formula  symmetry  case  functional  remark  result
Al2GeTe  I-42d  -  DFT-HSE06  -  computed maximum gap around the Fermi energy 1.661 eV; computed ε(lowest unoccupied) − ε(highest occupied) 1.661 eV
Ti4CoPd  P4/mmm  -  WC  doubtful: it includes the strain energy of another functional's geometry  enthalpy of formation -0.4 eV/atom
MnGeO3  C2/c  (001) surface, 5.2 Å film  DFT-PBEsol  not the ground state  γ_surf 0.8 J/m²
Ti-Ta-Ru compound Ti2TaRu3  Cmmm  (010) facet, 19.5 Å thick film  DFT-r2SCAN  -  electron work function 4.6 eV
Nb2Ru6B  Fm-3m  -  HSE12  -  near-Fermi-level density of states (DOS, window half-width ≈ 0.2 eV) 0.177 states/eV per atom
barium copper silver oxide (Ba2Cu3AgO4)  C2/m  -  DFT-PBEsol  -  enthalpy of formation -1.3 eV/atom
indium ruthenium cobalt carbide (InRuCo2C)  Cmmm  -  DFT-HSE06  -  magnetic moment per atom 0.5 μB per atom
molybdenum aluminum carbide (Mo3Al2C)  P4132  Ge replacing C, 1 out of 4  DFT (LDA)  doubtful: it includes the strain energy of another functional's geometry  energy of substitution 2.0 eV
Pt-Au compound PtAu3  P-6m2  (11-20) facet, 4.2 Å thick film  HISS  doubtful  near-Fermi-level density of states (DOS, window half-width ≈ 0.2 eV) 0.416 states/eV per atom
Ga3Al2P2As3  Cm  Pb replacing Al (site 2 of 2), 1 out of 6  DFT-PBEsol  -  computed maximum gap around the Fermi energy 0.858 eV; computed ε(lowest unoccupied) − ε(highest occupied) 0.000 eV
Ca-Bi compound Ca2Bi3  C2/m  (110) facet, 12.0 Å thick film  DFT-HSE06  -  computed band-gap energy 0.0 eV
HfSi6C7  Imm2  -  DFT-r2SCAN  -  enthalpy of formation -0.3 eV/atom
Ba2AlSiP  P21/m  (010) surface, 17.3 Å film  HSE12  -  computed band-gap energy 0.7 eV
titanium aluminum tin carbide (Ti4AlSnC2)  P-6m2  -  HSE12s  -  near-Fermi-level density of states (DOS, window half-width ≈ 0.2 eV) 0.283 states/eV per atom
MgHfRhGa  F-43m  Zn substituting for Ga, 1 in 8  r2SCAN+SOC  -  near-Fermi-level density of states (DOS, window half-width ≈ 0.4 eV) 0.442 states/eV per atom
indium gallium selenide (In3GaSe4)  Cm  Pb replacing In (site 3 of 3), 1 out of 12  r2SCAN+D3(BJ)  -  energy of substitution 1.4 eV
Hf-Pt-Cu compound HfPt2Cu  Pmmn  -  DFT (LDA)  -  near-Fermi-level density of states (DOS, window half-width ≈ 0.2 eV) 0.378 states/eV per atom
barium iridium arsenide (BaIr2As2)  I4/mmm  (100) facet, 8.1 Å thick film  BEEF-vdW  doubtful: it includes the strain energy of another functional's geometry  γ_surf 0.8 J/m²
Pt-Au-In compound PtAu3In2  C2/m  (100) facet, 19.0 Å thick film  r2SCAN+SOC  -  electron work function 4.5 eV
silver aluminum oxide (AgAlO2)  P63/mmc  Pd replacing Al, 1 out of 8  DFT-r2SCAN  -  a 2.912 angstrom; c-axis lattice parameter 12.30 angstrom; average bond length at the dopant site (6 nearest neighbors) 2.061 angstrom; ΔV_atom/V_atom 2.618 %
gallium niobium oxide (GaNbO4)  I-4  -  DFT-r2SCAN  -  a 5.971 angstrom; c-axis lattice parameter 8.440 angstrom
Y2TeSe  P4mm  neutral Se on the Te site, 32-atom supercell, elemental reference states  OFR2  doubtful: it includes the strain energy of another functional's geometry  energy of formation -0.8 eV
Li2RaSiS4(100) surface  I-42m  6.6 Å thick film  DFT-r2SCAN  -  mean nearest-neighbour distance 2.328 angstrom; slab thickness between the outermost nuclei 5.905 angstrom; shortest nearest-neighbor distance 2.100 angstrom
AlB2N3  P63/mcm  sheet, 1 layer  DFT-HSE06  doubtful: it includes the strain energy of another functional's geometry  enthalpy of formation -1.1 eV/atom
Ba-Ir-Ga compound BaIrGa2  R-3m  (10-10) facet, 12.3 Å thick film  DFT-HSE06  -  computed band-gap energy 0.0 eV
cesium potassium osmium oxide (Cs2K2OsO4)  C2/m  (010) facet, 9.6 Å thick film  r2SCAN+D3(BJ)  -  computed band-gap energy 0.4 eV
In5Ga2As2Sb5  R3m  neutral missing Sb atom (site 3 of 5), 42-atom supercell, elemental reference states  DFT-HSE06  doubtful: it includes the strain energy of another functional's geometry  energy of formation 2.4 eV
ScPtSn  P63mc  (11-20) surface, 9.0 Å film  MGGAC  -  near-Fermi-level density of states (DOS, window half-width ≈ 0.2 eV) 0.585 states/eV per atom
magnesium rhodium silicide (MgRh2Si)  Fm-3m  (110) facet, 8.4 Å thick film  DFT-r2SCAN  -  near-Fermi-level density of states (DOS, window half-width ≈ 0.2 eV) 0.438 states/eV per atom
rubidium potassium silver carbide (RbK2Ag3C6)  C2/m  -  N12-SX  doubtful: it includes the strain energy of another functional's geometry  mixing energy relative to KAgC2 and RbAgC2 in the P4/mmm structure 3.348 meV/atom
Pb3Sn2S3Se2  Cm  As replacing Se (next to 6 Pb), 1 out of 6  DFT-r2SCAN  doubtful: the cells may differ in a second way, such as a distortion that only some of them made, so their differences needn't come from the stated change  a 7.445 angstrom; lattice constant b 4.228 angstrom; c-axis lattice parameter 17.41 angstrom; ΔV_atom/V_atom 0.771 %
Ti-Ta-Nb compound TiTa2Nb2  C2/m  (110) facet, 8.7 Å thick film  HISS  -  near-Fermi-level density of states (DOS, window half-width ≈ 0.2 eV) 0.854 states/eV per atom